{"compound": "Bi2RuBa", "space_group": "I4/mmm", "method": "SevenNet-l3i5 (machine-learned potential)", "remark": "without LO-TO splitting", "ω_max(Γ) [cm^-1]": 187}